DFT results

DFT (r2SCAN) gives rhombohedral intermetallic Rh2Zn5 in R-3m a mass that the first step gives off as Zn of 12.3 %.
the RPA on a second structure type (on r²SCAN's orbitals) predicts that chalcopyrite AgGaTe2 has a relative energy of the α-NaFeO2-type form by the RPA of 196 meV per atom and an absolute RPA energy difference from the α-NaFeO2-type form of 196 meV per atom.
DFT (r2SCAN) predicts that Hf3SiO8 in I-42m has a magnetic moment of 0.00 μB per atom.
DFT (r2SCAN) gives gamma′-TaCo3 a shear modulus of 91 GPa and a Young's modulus of 243 GPa.